Simulation summary

crystal & space group & theory & remark & result & experimental value \\
\hline
Gd₂MoO₅ & P6₃/mmc & DFT (r2SCAN) & - & maximum local magnetic moment 6.82 Bohr magnetons; J_s 0.00 T; lowest energy among non-FM spin configurations, referenced to FM -2 meV per magnetic atom & - \\
KBaBi₂MnFe₃O₁₀ & Pmm2 & DFT (r2SCAN) & - & maximum local magnetic moment 3.65 Bohr magnetons; J_s 0.00 T; lowest energy among non-FM spin configurations, referenced to FM -291 meV per magnetic atom & - \\
Heusler Pd₂MnIn & - & DFT (r2SCAN) & the magnetic order is undecided & maximum local magnetic moment 4.22 Bohr magnetons; J_s 0.80 T; absolute spin polarisation at the Fermi level 18 %; lowest energy among non-FM spin configurations, referenced to FM 2 meV per magnetic atom & ordered moment = 4.3 μB (cubic, for Mn, 4.2 K) \\
CrAgAl₂ & P4/nmm & DFT (r2SCAN) & - & maximum local magnetic moment 3.34 Bohr magnetons; J_s 0.00 T; absolute spin polarisation at the Fermi level 0.00 %; lowest energy among non-FM spin configurations, referenced to FM -14 meV per magnetic atom & - \\
Y₂CoSe₂F₄ & Pm & r2SCAN+rVV10 & - & maximum local magnetic moment 2.25 Bohr magnetons; J_s 0.00 T; lowest energy among non-FM spin configurations, referenced to FM -174 meV per magnetic atom & - \\
MnRh₃Sb₄ & P2₁/m & r2SCAN+rVV10 & - & maximum local magnetic moment 4.08 Bohr magnetons; J_s 0.00 T; absolute spin polarisation at the Fermi level 0.00 %; lowest energy among non-FM spin configurations, referenced to FM -41 meV per magnetic atom & - \\
NiAl₂SiO₆ & R3 & hybrid DFT (HSE06) & the magnetic order is undecided & maximum local magnetic moment 1.69 Bohr magnetons; J_s 0.27 T; lowest energy among non-FM spin configurations, referenced to FM 0.0 meV per magnetic atom & - \\
Sr₃RuO₅ & Pcca & DFT (r2SCAN) & the magnetic order is undecided & maximum local magnetic moment 1.10 Bohr magnetons; J_s 0.18 T; absolute spin polarisation at the Fermi level 100 %; lowest energy among non-FM spin configurations, referenced to FM 0.0 meV per magnetic atom & - \\
LaGdO₂ & R3̄m & DFT (r2SCAN) & - & maximum local magnetic moment 6.86 Bohr magnetons; J_s 0.00 T; absolute spin polarisation at the Fermi level 0.00 %; lowest energy among non-FM spin configurations, referenced to FM -9 meV per magnetic atom & - \\
Zr3Co5Ni16 & P-43m & DFT (r2SCAN) & - & maximum local magnetic moment 2.19 Bohr magnetons; J_s 0.60 T; absolute spin polarisation at the Fermi level 66 %; lowest energy among non-FM spin configurations, referenced to FM 42 meV per magnetic atom & - \\
Ru₂VO₇ & P2₁/c & r2SCAN+rVV10 & - & maximum local magnetic moment 0.91 Bohr magnetons; J_s 0.00 T; absolute spin polarisation at the Fermi level 0.00 %; lowest energy among non-FM spin configurations, referenced to FM -77 meV per magnetic atom & - \\
Sr₂FeAuS₄ & P4₂/mmc & DFT (r2SCAN) & - & maximum local magnetic moment 3.49 Bohr magnetons; J_s 0.00 T; lowest energy among non-FM spin configurations, referenced to FM -377 meV per magnetic atom & - \\
Co4Pd4SnGe3 & Amm2 & DFT (r2SCAN) & - & maximum local magnetic moment 1.69 Bohr magnetons; J_s 0.00 T; absolute spin polarisation at the Fermi level 0.00 %; lowest energy among non-FM spin configurations, referenced to FM -53 meV per magnetic atom & - \\
Fe₂AlO₄ & Imma & r2SCAN+U & - & maximum local magnetic moment 3.99 Bohr magnetons; J_s 0.00 T; lowest energy among non-FM spin configurations, referenced to FM -1 meV per magnetic atom & - \\
Cu₄SiO₆ & C222 & r2SCAN+U & - & maximum local magnetic moment 0.67 Bohr magnetons; J_s 0.00 T; lowest energy among non-FM spin configurations, referenced to FM -24 meV per magnetic atom & - \\
Ag₂RhHfO₅ & P2₁ & DFT (r2SCAN) & - & maximum local magnetic moment 0.54 Bohr magnetons; J_s 0.00 T; absolute spin polarisation at the Fermi level 0.00 %; lowest energy among non-FM spin configurations, referenced to FM -10 meV per magnetic atom & - \\
MgMnNi₄ & F4̄3m & DFT (r2SCAN) & - & maximum local magnetic moment 4.01 Bohr magnetons; J_s 0.95 T; absolute spin polarisation at the Fermi level 56 %; lowest energy among non-FM spin configurations, referenced to FM 32 meV per magnetic atom & - \\
CrRuSbO₇ & Cc & r2SCAN+U+rVV10 & - & maximum local magnetic moment 2.07 Bohr magnetons; J_s 0.22 T; absolute spin polarisation at the Fermi level 93 %; lowest energy among non-FM spin configurations, referenced to FM -43 meV per magnetic atom & - \\
MnNiZn₂Ge₂ & P4̄m2 & DFT (r2SCAN) & - & maximum local magnetic moment 3.17 Bohr magnetons; J_s 0.00 T; absolute spin polarisation at the Fermi level 0.00 %; lowest energy among non-FM spin configurations, referenced to FM -75.5 meV per magnetic atom & - \\
Na₂Mn₂GeTe₅ & Pnma & DFT (r2SCAN) & - & maximum local magnetic moment 4.29 Bohr magnetons; J_s 0.00 T; lowest energy among non-FM spin configurations, referenced to FM -109.1 meV per magnetic atom & - \\
Y2IrSe5 & C2 & r2SCAN+rVV10 & - & maximum local magnetic moment 0.13 Bohr magnetons; J_s 0.00 T; absolute spin polarisation at the Fermi level 0.00 %; lowest energy among non-FM spin configurations, referenced to FM -6 meV per magnetic atom & - \\
LiCuMnSnO₄ & I4̄ & r2SCAN+U & the magnetic order is undecided & maximum local magnetic moment 4.05 Bohr magnetons; J_s 0.57 T; absolute spin polarisation at the Fermi level 100 %; lowest energy among non-FM spin configurations, referenced to FM 0.0 meV per magnetic atom & - \\
NaCa₅Ni₄O₁₂ & C2 & r2SCAN+U & - & maximum local magnetic moment 1.94 Bohr magnetons; J_s 0.24 T & - \\
Mn₂WAl & Fm3̄m & r2SCAN+rVV10 & - & maximum local magnetic moment 3.21 Bohr magnetons; J_s 1.06 T; absolute spin polarisation at the Fermi level 8 %; lowest energy among non-FM spin configurations, referenced to FM 31.3 meV per magnetic atom & - \\
berdesinskiite (TiV₂O₅) & - & r2SCAN+U & the magnetic order is undecided & maximum local magnetic moment 1.46 Bohr magnetons; J_s 0.55 T; lowest energy among non-FM spin configurations, referenced to FM 0.5 meV per magnetic atom & - \\
MgFeCu₂ & P1̄ & DFT (r2SCAN) & the magnetic order is undecided & maximum local magnetic moment 2.94 Bohr magnetons; J_s 0.58 T; absolute spin polarisation at the Fermi level 23 %; lowest energy among non-FM spin configurations, referenced to FM 0.0 meV per magnetic atom & - \\
Cd₆BeNiCr₁₆S₃₂ & Cm & DFT (r2SCAN) & - & maximum local magnetic moment 2.87 Bohr magnetons; J_s 0.51 T & - \\
CuBeO₂ & P4₂/mmc & r2SCAN+U+rVV10 & - & maximum local magnetic moment 0.65 Bohr magnetons; J_s 0.00 T; lowest energy among non-FM spin configurations, referenced to FM -11 meV per magnetic atom & - \\
Cu₂RuWO₆ & C2/m & DFT (r2SCAN) & - & maximum local magnetic moment 0.95 Bohr magnetons; J_s 0.00 T; lowest energy among non-FM spin configurations, referenced to FM -9 meV per magnetic atom & - \\
MnTiNbN₂ & P4/nmm & DFT (r2SCAN) & - & maximum local magnetic moment 2.61 Bohr magnetons; J_s 0.00 T; absolute spin polarisation at the Fermi level 0.00 %; lowest energy among non-FM spin configurations, referenced to FM -130 meV per magnetic atom & - \\
LuMnF₆ & I4/mmm & r2SCAN+U & - & maximum local magnetic moment 3.31 Bohr magnetons; J_s 0.00 T; lowest energy among non-FM spin configurations, referenced to FM -1 meV per magnetic atom & - \\
Bi₂IrO₇ & Pc & r2SCAN+rVV10 & - & maximum local magnetic moment 0.69 Bohr magnetons; J_s 0.00 T; lowest energy among non-FM spin configurations, referenced to FM -94 meV per magnetic atom & - \\